Pb₂SeSO₆, 2D sheet | r2SCAN meta-GGA (remark: doubtful: the cell and its end members may not have kept one structure) | mixing enthalpy ΔH_mix with respect to PbSeO₃ and PbSO₃ in the same 2D structure 1.708 meV atom⁻¹